DFT results

[r2SCAN meta-GGA] Be2MgY2Si2O10 (P21/c): ΔHf = -3.35 eV per atom